Simulation summary

TASK on r2SCAN geometries run on InGaZnO4 (R3m) with F on 1.56% of the O sites (7.7×10²⁰ cm⁻³), crystal with Ga and Zn in separate layers, periodic array of neutral dopants, site beside 1 Ga and 3 Zn, at the undoped r2SCAN lattice, site symmetry 3m, no spin-orbit coupling (remark: the same calculation in HSE06 missed its lab check; another form is close in energy, and other methods may prefer it) finished: c-axis optical effective mass of the undoped host at the same electron density in the rigid-band approximation = 0.414 m_e, basal-plane (⊥ c) electron conductivity mass of the pristine host under equivalent rigid-band n-type doping = 0.396 m_e
r2SCAN run on As-doped Si₃Ge (P-4m2, 1.5×10²¹ cm⁻³, 12.5% of Ge sites substituted), ordered-alloy model without spin-orbit coupling, periodic arrangement of neutral dopant atoms, undoped bulk r2SCAN cell dimensions (remark: the same calculation in HSE06 missed its lab check) finished: c-axis optical effective mass of the undoped host at the same electron density in the rigid-band approximation = 0.491 m_e, basal-plane (⊥ c) electron conductivity mass of the pristine host under equivalent rigid-band n-type doping = 0.447 m_e
LAK on r2SCAN geometries run on H-substituted InGaZnO₄ (R3m, 6.25% of the O sublattice, 3.1×10²¹ cm⁻³), crystal with Ga and Zn in separate layers, periodic array of neutral dopants, site beside 1 Ga and 3 Zn, at the undoped r2SCAN lattice, no spin-orbit coupling (remark: the same calculation in HSE06 missed its lab check) finished: c-axis optical effective mass of the undoped host at the same electron density in the rigid-band approximation = 0.960 m_e, basal-plane (⊥ c) electron conductivity mass of the pristine host under equivalent rigid-band n-type doping = 0.555 m_e
r2SCAN run on InGaZnO₄:Ge (R3m) at a doping concentration of 7.7×10²⁰ cm⁻³ (6.25% of Zn replaced), gallium and zinc occupying different crystal layers, neutral dopant superlattice, r2SCAN cell parameters of the undoped host, SOC excluded (remark: the same calculation in HSE06 missed its lab check) finished: c-axis optical effective mass of the undoped host at the same electron density in the rigid-band approximation = 0.606 m_e, basal-plane (⊥ c) electron conductivity mass of the pristine host under equivalent rigid-band n-type doping = 0.458 m_e
TASK on r2SCAN geometries run on Si3Ge (P-4m2) with Al on 2.08% of the Ge sites (2.5×10²⁰ cm⁻³), ordered alloy, periodic array of neutral dopants, at the undoped r2SCAN lattice, no spin-orbit coupling (remark: the same calculation in HSE06 missed its lab check) finished: m_opt,c of the pristine host under rigid-band hole doping to the same carrier concentration = 0.284 m_e, optical mass m*_opt normal to c (undoped host, rigid bands, same hole concentration) = 0.287 m_e
TASK on r2SCAN geometries run on ZnO:Zr (P63mc, [Zr] = 2.6×10²¹ cm⁻³, 6.25% of Zn sites), without spin-orbit coupling, periodic arrangement of neutral dopant atoms, undoped bulk r2SCAN cell dimensions (remark: the same calculation in HSE06 missed its lab check) finished: c-axis optical effective mass of the undoped host at the same electron density in the rigid-band approximation = 0.639 m_e, basal-plane (⊥ c) electron conductivity mass of the pristine host under equivalent rigid-band n-type doping = 0.683 m_e
TASK on r2SCAN geometries run on Si3Ge (P-4m2) with Sb on 6.25% of the Ge sites (7.5×10²⁰ cm⁻³), ordered alloy, periodic array of neutral dopants, at the undoped r2SCAN lattice, no spin-orbit coupling (remark: the same calculation in HSE06 missed its lab check) finished: c-axis optical effective mass of the undoped host at the same electron density in the rigid-band approximation = 0.404 m_e, basal-plane (⊥ c) electron conductivity mass of the pristine host under equivalent rigid-band n-type doping = 0.450 m_e
r2SCAN on r2SCAN+rVV10 geometries run on As-doped 2H-MoSe₂ (P63/mmc) with 1.56% of Se sites substituted (5.0×10²⁰ cm⁻³), bulk layered compound, periodic impurities in the neutral charge state, lattice vectors from r2SCAN+rVV10 before doping, SOC off (remark: the same calculation in HSE06 missed its lab check) finished: m_opt,c of the pristine host under rigid-band hole doping to the same carrier concentration = 1.41 m_e, optical mass m*_opt normal to c (undoped host, rigid bands, same hole concentration) = 0.870 m_e